RPBE//rev-vdW-DF2 run on the reaction SiH2I2* → SiH2I* + I* on Si-terminated tetragonal MoSi2(112) precovered with 12.1 O per nm², 1.24 nm² cell (remark: the layer has a lower arrangement that the search missed; the barrier may be too high, as the path starts above the reactants' lowest state; the surface itself rearranges; the layer rearranges into a higher form than its reference, and a lower one may exist; may include a further rebuilding of the surface) finished: transition-state energy referenced to the vapor-phase reactant = 3.85 eV
RPBE//rev-vdW-DF2 run on surface decomposition of SiClF3* to SiClF2* + F* on the Si termination of TaSi2(10-12) (remark: the saddle is mainly another motion than the bond's breaking) finished: transition-state energy referenced to the vapor-phase reactant = 1.13 eV